| Crystal | Symmetry | Functional | Formation energy from the elements [eV/atom] | observed |
|---|---|---|---|---|
| orthorhombic TiNiSi | Pnma | r2SCAN | -0.9 | - |
| Ru2Be | I4/mmm | r2SCAN | -0.2 | - |
| MnP-type NiSi | Pnma | r2SCAN | -0.5 | formation enthalpy -89.6 kJ/mol (298 K) |
| LiAlF4 | C2/c, monoclinic | r²SCAN+rVV10 | -3.7 | - |
| LiTlPb2 | P4/mmm, tetragonal | r2SCAN | -0.1 | - |
| Ca2Pd | Pnma | PBEsol | -0.5 | - |
| BaI2 | P-3m1, trigonal | r²SCAN+rVV10 | -2.0 | BaI2 (Pnma): formation enthalpy -605 kJ/mol (298 K) |
| Bi2Pt3Se6 | P3m1, trigonal | r2SCAN | -0.4 | - |